First-principles data

optB88-vdW predicts that monoclinic ordered TiSi₀.₆₂₅Ge₀.₃₇₅ [C2/m] (remark: doubtful: the average over energy may be far from the value at the Fermi level itself, and can even change the other way) has a density of states within about 0.4 eV of the Fermi level of 0.586 states/eV per atom. DFT (LDA) gives tetragonal NbZr₂HfO₈ [I4̄] (-2% uniaxial strain along [001]) (remark: doubtful) a density of states within about 0.4 eV of the Fermi level of 0.328 states/eV per atom. DFT-PBE predicts that Nb3WSi2 [C2] has a density of states within about 0.4 eV of the Fermi level of 0.726 states/eV per atom. PBE+D3(BJ) predicts that orthorhombic WReVNbS₈ [Pmm2] has a density of states within about 0.4 eV of the Fermi level of 0.519 states/eV per atom.